Computed values

Formula  Symmetry  Case  Method  Remark  Result  measured
AlB2-type B2Sc  P6/mmm  (11-20)-oriented surface, 10.9 Å slab  DFT (PBE)  doubtful: it includes the strain energy of another functional's geometry  surface energy per unit area 3.0 J/m²  -
Al2CTe  R3m  (11-20) surface, 9.1 Å film  r2SCAN meta-GGA  -  electron affinity (EA) 3.8 eV  -
2H-S2Sn  -  isolated sheet, 1 monolayer  HSE06@PBE  -  ionization potential 7.3 eV  S2Sn (P-3m1): ionisation energy 6.44 eV (single crystal, 300 K, slight surface contamination, possible band bending, XPS)
Cr2O4Zn  I41/amd  O_i^0, supercell of 28 atoms  revPBE  -  total spin moment m_s of the cell 0.000 μ_B; largest on-site spin moment 2.640 μ_B  -
vulcanite (CuTe)  -  isolated sheet, layer count 3  PW91  -  work function φ 4.4 eV  -
BrCdCl5Cs2Pb  Pmmm  -  HSE06@PBE  -  calculated energy band gap 2.0 eV  -
As2Sb2SeTe5  Cm  I_Te (site 3 of 5), substituted fraction x = 1/15  DFT (PBE)  -  lattice constant a 7.331 angstrom; cell length b 4.183 angstrom; c-axis lattice parameter 20.33 angstrom; average distance from the dopant site to its 6 nearest neighbors 3.248 angstrom; relative change in volume per atom 0.952 %  -
AuInSn  R-3m  (11-20)-oriented surface, 9.3 Å slab  PET-MAD-S 1.6 (machine-learned potential)  -  surface energy per unit area 0.6 J/m²  -
MoTe4W  C2/m  isolated sheet, 1 monolayer  rev-vdW-DF2  -  ionization potential 5.0 eV  -
InGaSb2  P3m1  -  DFT (PBEsol)  -  B_0 47 GPa  -
wurtzite CdS  P63mc  Zn substituting for Cd, 1 in 18  HSE06@PBE  -  calculated largest eigenvalue gap in the neighborhood of the Fermi level 2.274 eV; calculated energy gap between occupied and unoccupied states 2.274 eV  undoped CdS (greenockite, P63mc): band gap 2.4 eV
Al4GeO8  C2/m  (001)-oriented surface, 22.7 Å slab  DFT-LDA  -  ionization potential 6.9 eV  -